First-principles data

| formula | symmetry | system | method | remark | result |
|---|---|---|---|---|---|
| Cs2KRbSe6 | Cm | - | LDA | - | directional harmonic mean hole mass ⟨1/m_h*⟩⁻¹ 2.135 m_0 |
| SiSb4Te7 | P-3m1 | - | LDA | doubtful: the gap is so narrow that the bands may be inverted | directional harmonic mean hole mass ⟨1/m_h*⟩⁻¹ 0.074 m_0 |
| EuCuSCl | P4/nmm | - | PBEsol | - | density of states within about 0.2 eV of the Fermi energy 2.243 states/eV per atom; spin polarization near E_F 98.66 %; highest spin magnetic moment among all atomic sites 6.601 μ_B |
| Mn3Pt5 | P2/m | -0.5% (001) biaxial strain | PBEsol | - | density of states within about 0.4 eV of the Fermi energy 0.683 states/eV per atom; highest spin magnetic moment among all atomic sites 3.588 μ_B; strain energy 0.860 meV per atom; average in-plane stress (tensile positive) -1.988 GPa |